Computed values

| Formula | Symmetry | Functional | Remark | Result | experiment |
|---|---|---|---|---|---|
| crystalline Ni3Ag on an a-Al2O3 substrate | - | DFT (r2SCAN) | a learned potential made the glass; this method failed its lab check | effective work function 4.634 eV | - |
| trigonal PtS2(0001)/trigonal La2O3(0001) heterojunction | - | r²SCAN+rVV10 with HSE06 band edges | - | valence offset (film less substrate) 0.62 eV; conduction offset (film less substrate) -3.45 eV | - |
| Ta2B/GaN(10-10) contact | - | r²SCAN with HSE06 band edges | this method failed its lab check | electron barrier 0.37 eV; hole barrier 2.78 eV | - |
| orthorhombic ScAlN2(010) [wurtzite (10-10)]/rhombohedral GeTe(11-20) heterojunction | - | r²SCAN+rVV10 with HSE06 band edges | - | valence offset (film less substrate) -2.13 eV; conduction offset (film less substrate) 1.38 eV | - |
| L10 MnPt(001)/tetragonal BaSrTi2O6(110) [perovskite (100)] | - | r²SCAN+rVV10 with HSE06 band edges | this method failed a lab check: a barrier's change between two metals on one substrate | electron barrier 0.20 eV; hole barrier 3.11 eV | - |
| film of hexagonal MoC(11-20) on rhombohedral Ga7Te10(01-12) | - | r²SCAN+rVV10 | this method failed a lab check: work of separation | work of separation 1.77 J/m² | - |
| Nb3Au2/AlN(10-10) contact | - | r²SCAN with HSE06 band edges | this method failed its lab check | electron barrier 2.56 eV; hole barrier 3.04 eV | - |
| chalcopyrite ZnSnSb2(110)/tetragonal MgF2(100) heterojunction | - | r²SCAN+rVV10 with HSE06 band edges | - | valence offset (film less substrate) 6.68 eV; conduction offset (film less substrate) -2.58 eV | - |
| 6H SiC(0001)B/perovskite SrBiO3(011) heterojunction | - | r²SCAN+rVV10 with HSE06 band edges | - | valence offset (film less substrate) 0.65 eV; conduction offset (film less substrate) 2.47 eV | - |
| AlAsSb (Sb content 68.75%)/InGaAs (In content 43.75%), coherently strained to (001)-oriented InP | - | HSE06+SOC | - | electron barrier from the first layer into the second -0.854 eV; hole barrier from the first layer into the second 0.158 eV; calculated first layer's gap 1.324 eV; calculated second layer's gap 0.627 eV | - |
| β-(Al0.25Ga0.75)2O3/β-Al0.75In0.25GaO3, coherently strained to (001)-oriented β-(Al0.25Ga0.75)2O3 | - | a dielectric-dependent hybrid+SOC | - | electron barrier from the first layer into the second 0.013 eV; calculated first layer's gap 5.547 eV; calculated second layer's gap 5.583 eV | - |
| film of a-La0.6Zr0.4O1.7 on Si | - | r²SCAN with hybrid band edges | a learned potential made the glass; this method failed its lab check | electron barrier 1.835 eV; hole barrier 2.598 eV | - |
| 1L-CdPSe3/1L-WTe2 | - | r²SCAN+rVV10 with HSE06 band edges | this method failed a lab check: barrier for holes | hole barrier from the lower sheet into the upper 1.495 eV | - |
| film of a-Be0.7Ta0.3O0.88N0.38 on 4H-SiC | - | r²SCAN with hybrid band edges | a learned potential made the glass; this method failed a lab check: barrier for electrons | electron barrier 0.131 eV | - |
| film of La(111) on YOF(0001) (rhombohedral oxyfluoride type) | - | r²SCAN+rVV10 | - | spacing 2.50 Å | - |
| cubic ZrMo2(111)/β-Zr2N2S(0001) | - | r²SCAN+rVV10 with HSE06 band edges | this method failed a lab check: a barrier's change between two metals on one substrate | electron barrier -0.14 eV; hole barrier 1.57 eV | - |
| NiSi2/Si(110) contact, with interfacial F | - | r²SCAN with HSE06 band edges | this method failed its lab check | electron barrier 0.33 eV; hole barrier 0.79 eV | - |
| crystalline Pt3Al on an a-Al2O3 substrate | - | DFT (r2SCAN) | a learned potential made the glass; this method failed its lab check | effective work function 5.055 eV | - |
| crystalline Pd3Zr on an a-HfO2 substrate | - | DFT (r2SCAN) | a learned potential made the glass | work function of the parted electrode 3.947 eV; unrelaxed work of separation 3.060 J/m² | - |
| film of trigonal NiTe2(0001) on orthorhombic SiS2(110) | - | r²SCAN+rVV10 | - | shortest distance across 3.42 Å; interface dipole 0.15 eV | - |
| tetragonal zinc tin phosphide | I-42d | dielectric-dependent hybrid r²SCAN | - | calculated band gap with spin-orbit coupling 1.81 eV | band gap = 1.66 eV (chalcopyrite, at Γ) |
| P42/mbc SeO2(100) on C2/c Ta2O5(100) | - | r²SCAN+rVV10 with HSE06 band edges | - | valence offset (film less substrate) -1.12 eV; conduction offset (film less substrate) -0.79 eV | - |
| film of Pt(111) on CaWO4(112) (scheelite type) | - | r²SCAN+rVV10 | this method failed a lab check: a work of adhesion's change between two substrates | work of separation 0.68 J/m²; work of adhesion (at most twice the metal's surface energy) 0.68 J/m²; contact angle 133 degrees | - |
| TiGa3/GaN(10-10) contact | - | DFT (r2SCAN) | - | interface energy 1.45 J/m² | - |
| VZr on amorphous HfO2 | - | DFT (r2SCAN) | a learned potential made the glass; this method failed a lab check: effective work function on HfO₂ | effective work function 3.498 eV | - |
| Ni3Sn4 on GaAs(001) | - | DFT (r2SCAN) | - | interface energy 0.84 J/m² | - |
| film of a-Si0.8Nd0.2O1.9 on 4H-SiC | - | r²SCAN with hybrid band edges | a learned potential made the glass; this method failed a lab check: barrier for electrons; 4f levels left out | electron barrier 2.437 eV | - |
| 1L InSe/1T-TaS2 | - | r²SCAN+rVV10 with HSE06 band edges | this method failed a lab check: a barrier's change between two contacts, against spectra | electron barrier 1.047 eV; hole barrier 1.365 eV | - |
| orthorhombic InBr(010)/rhombohedral YOF(0001) heterojunction | - | r²SCAN+rVV10 with HSE06 band edges | - | valence offset (film less substrate) 2.96 eV; conduction offset (film less substrate) -2.39 eV | - |
| tetragonal TiH2(112)/rhombohedral LiTaO3(11-20) | - | r²SCAN+rVV10 with HSE06 band edges | this method failed a lab check: a barrier's change between two metals on one substrate | electron barrier 0.46 eV; hole barrier 4.78 eV | - |
| film of trigonal Ti6O(10-11) on orthorhombic TlF(100) | - | r²SCAN+rVV10 | this method failed a lab check: work of separation | work of separation 1.59 J/m² | - |
| film of cubic C(100) on rhombohedral LaAlO3(01-12) | - | r²SCAN+rVV10 | - | shortest distance across 1.24 Å | - |